Calculated properties

proustite Ag3AsS3, substitutional Si on the As site, Si doping level: 25% | r2SCAN+D3(BJ) | net spin magnetization integrated over the cell: 1 μB | maximum atom-resolved spin moment: 0.239 μB
cubic ReSTe(001) surface in F-43m, 10.0 Å slab | PBE (remark: doubtful: it includes the strain energy of another functional's geometry) | surface formation energy: 0.55 J/m2
tetragonal HfPdBi in I4mm | rev-vdW-DF2 | density of electronic states g(E) within roughly 0.2 eV on either side of the Fermi level: 0.475 states/eV per atom | ⟨v_F⟩: 5.623 10⁵ m/s
PbCdTe2 in R-3m, (11-20) surface, 9.0 Å film | PBE | ionisation energy: 4.80 eV
tetragonal CrCo2(001) surface in I4/mmm, 10.3 Å slab | PBEsol (remark: doubtful) | ⟨d_NN⟩: 2.391 Å | geometric slab thickness excluding atomic radii: 8.445 Å | minimum distance between any two atoms: 2.371 Å
tetragonal Co2ZrSi2 in I4/mmm, substitutional Mo on the Zr site, 1 in every 5 substituted | BLYP (remark: doubtful: it includes the strain energy of another functional's geometry) | substitution energy E_sub: 2.70 eV
monoclinic HfZrGe2Si2N8 in Pm | PET-OMat-S+D3(BJ) (machine-learned potential) | atomic volume: 13.1 Å^3/atom
FeB-type ZrSi(010) surface, 3.8 Å slab | PBE | E_vac − E_F: 3.86 eV
orthorhombic Fe3CoPdNi(010) surface in Amm2, 5.6 Å slab | PBEsol | E_vac − E_F: 4.74 eV
Cd3In in Pm-3m | r2SCAN+D3(BJ)-ATM | atomic volume: 22.3 Å^3/atom
cubic ZrOS(001) surface, 5.7 Å slab | HSE06@PBE | calculated electronic band gap: 3.50 eV
monoclinic Li3AlGa2S3Se3(010) surface in Cm, 5.5 Å slab | HSE06@PBE | ionisation energy: 5.68 eV
orthorhombic tridymite (SiO2) in C222_1, substitutional As on the O site (site 2 of 3), As doping level: 4.17% | PBEsol | avg. dopant–NN distance (2 neighbors): 2.333 Å | relative change in volume per atom: 3.386 %
monoclinic WMoO6 in Pm, 2D sheet, 2-layer-thick film | HSE06@PBE | calculated E_g^dir: 3.190 eV
monoclinic W3MoTe8 in Pm | optB88-vdW | density of electronic states g(E) within roughly 0.4 eV on either side of the Fermi level: 0.315 states/eV per atom
rhombohedral CdCl2 in R-3m | MACE-MPA-0 (machine-learned potential) (remark: doubtful: it includes the strain energy of another functional's geometry) | enthalpy of formation: -1.21 eV per atom; vs measured: formation enthalpy -92.149 kcal/mol (298 K)